Calculated properties

| Crystal | Space group | System | Functional | Remark | Result |
|---|---|---|---|---|---|
| Se₄SnW | #187 | point defect Sb_Se (next to 3 W), with 6.25% antimony | r2SCAN meta-GGA | doubtful: the average over energy may be far from the value at the Fermi level itself, and can even change the other way | density of states N(E) averaged over approximately EF ± 0.4 eV 0.277 states/eV per atom |
| NbS₄Ti | #65 | point defect Cl_S (next to 2 Nb and 1 Ti), on 1 of 16 sublattice sites | DFT-LDA | - | density of states N(E) averaged over approximately EF ± 0.4 eV 0.421 states/eV per atom |
| N₆Nb₄TaTi | #156 | - | MS2 | - | density of states N(E) averaged over approximately EF ± 0.4 eV 0.271 states/eV per atom |
| NNb | #38 | point defect Ta_Nb, 25% Ta doping, -1.2% biaxial strain in the (10-10) plane | DFT (PBEsol) | - | density of states N(E) averaged over approximately EF ± 0.4 eV 0.116 states/eV per atom |
| Si3P4 | I-43d | neutral Si vacancy, 28-atom cell | DFT (PBE) | doubtful: the average over energy may be far from the value at the Fermi level itself, and can even change the other way | density of states N(E) averaged over approximately EF ± 0.4 eV 0.306 states/eV per atom |
| alpha-Ti | - | point defect Oᵢ⁰, 36-atom host supercell | DFT-LDA | - | density of states N(E) averaged over approximately EF ± 0.4 eV 1.304 states/eV per atom |
| Si₈TaW₃ | #69 | point defect V_W⁰ (site 1 of 2), 24-atom host supercell | r2SCAN meta-GGA | - | density of states N(E) averaged over approximately EF ± 0.4 eV 0.281 states/eV per atom |
| MgCu2-type Ni₂Sc | - | point defect Ni_Sc⁰, 24-atom host supercell | r2SCAN meta-GGA | - | density of states N(E) averaged over approximately EF ± 0.4 eV 0.798 states/eV per atom |
| C₂SiW | #156 | - | DFT-LDA | - | density of states N(E) averaged over approximately EF ± 0.4 eV 0.296 states/eV per atom |
| SnPtTe4 | P2/m | neutral Te vacancy (next to 1 Pt and 2 Sn), 24-atom cell | DFT (PBEsol) | - | density of states N(E) averaged over approximately EF ± 0.4 eV 0.463 states/eV per atom |
| MoSi2-type CuHf₂ | - | - | DFT (PBE) | - | density of states N(E) averaged over approximately EF ± 0.4 eV 0.519 states/eV per atom |
| SeTi | #62 | - | DFT (PBEsol) | - | density of states N(E) averaged over approximately EF ± 0.4 eV 0.614 states/eV per atom |
| ordered Ta₀.₇₅Nb₀.₂₅ | #225 | point defect V_Ta⁰ (next to 8 Ta), 32-atom host supercell | DFT (PBEsol) | - | density of states N(E) averaged over approximately EF ± 0.4 eV 1.222 states/eV per atom |
| NbS₂Se₂W | #156 | - | r2SCAN meta-GGA | - | density of states N(E) averaged over approximately EF ± 0.4 eV 0.367 states/eV per atom |
| AsGePZn | #160 | point defect Al_Zn, with 25% aluminum | revPBE | - | density of states N(E) averaged over approximately EF ± 0.4 eV 0.227 states/eV per atom |
| PtPd2 | P-3m1 | Co substituting for Pt, 1 in 9 | DFT (PBEsol) | doubtful | density of states N(E) averaged over approximately EF ± 0.4 eV 1.497 states/eV per atom; spin polarization near the Fermi level -11.88 % |